Computed values

2H-moly disulfide (P6_3/mmc), O_{S}-Se_{S} complex, 2H polytype, at the measured lattice, charge 0, atom: Mo with 1 O at 2.06 Å, 4 S at 2.39 to 2.41 Å and 1 Se at 2.52 Å, 2.1 Å from the defect by r²SCAN ΔSCF (remark: such values missed their lab check, which had only other elements) => ΔE_B(Mo 3d) relative to the perfect crystal 0.17 eV, initial-state contribution to the Mo 3d core-level shift relative to the perfect crystal 0.19 eV, core-hole screening component of the molybdenum 3d XPS chemical shift vs. the defect-free crystal -0.02 eV